- c-silicon, Nb interstitial defect, energetically preferred configuration in each charge state: r2SCAN meta-GGA principal value of the isotropic elastic dipole tensor, P, for q = +2 and EF = E_VBM (positive = expansive) 7.4 eV
- body-centered cubic tungsten, substitutional Li atom: RPBE (remark: the same calculation in PBEsol missed its lab check) elastic dipole P, with Pij = P δij (positive for expansion of the host) -5.2 eV
- fcc iridium, substitutional Be atom: RPBE (remark: the same calculation in PBEsol missed its lab check) elastic dipole P, with Pij = P δij (positive for expansion of the host) -8.1 eV
- copper (Cu) (space group Fm-3m), substitutional Au atom: r2SCAN meta-GGA (remark: the same calculation in PBEsol missed its lab check) elastic dipole P, with Pij = P δij (positive for expansion of the host) 7.1 eV